Calculated properties

We ran r²SCAN on BaEuF4 (R-3m) and found that its elongation of the crystal's equilibrium form is 1.13, its Wulff shape flatness is 1, its surface area fraction of the dominant form on the equilibrium crystal shape is 80 %, its area-weighted mean surface energy from the Wulff construction is 0.36 J m-2, its formation energy ΔE$_f$ for a 5 nm crystallite is -4.065 eV per atom and its sphericity (Wulff construction) is 0.84.